DFT results

Formula, Space group, Functional, Result
MgTa2O6, Pm-3, r²SCAN+rVV10, density 7.41 g/cm³; energy above competing phases 146 meV/atom; cohesive energy 6.99 eV/atom
Cd₂BeO₃, Cmc2₁, G0W0 from r²SCAN, "calculated excess of the least direct gap over the band gap by G0W0, before the exciton 0.29 eV"